Computed values

HSEsol predicts that orthorhombic IrFeN4 [No. 18] has a density of states within about 0.4 eV of the Fermi level of 0.142 states/eV per atom. BEEF-vdW predicts that orthorhombic ordered Zr0.5Ti2.5S4 [No. 65] (+3% [001] uniaxial strain, lateral dimensions fixed) has a density of states within about 0.4 eV of the Fermi level of 0.827 states/eV per atom.